At the LDA level, CsCl-type YCu shows a density of states N(E) averaged over approximately E$_F$ ± 0.2 eV of 0.560 states/eV per atom and a mean Fermi speed of 6.055 10⁵ m/s.
At the PW91 level, Ti (Im-3m) shows a density of states N(E) averaged over approximately E$_F$ ± 0.2 eV of 2.160 states/eV per atom and a mean Fermi speed of 3.080 10⁵ m/s.
According to PBE+SOC, Pt$_2$Ga$_3$ (P$\bar{3}$m1) has a density of states N(E) averaged over approximately E$_F$ ± 0.2 eV of 0.217 states/eV per atom.
According to PBEsol, LuRh$_3$B (Pm$\bar{3}$m) has a density of states N(E) averaged over approximately E$_F$ ± 0.2 eV of 0.653 states/eV per atom, a Voigt–Reuss–Hill shear modulus of 104.4 GPa, a VRH Young's modulus of 268.9 GPa, an elastic stiffness c11 of 405.4 GPa, an elastic stiffness c12 of 114.5 GPa and an elastic stiffness c44 of 83.37 GPa.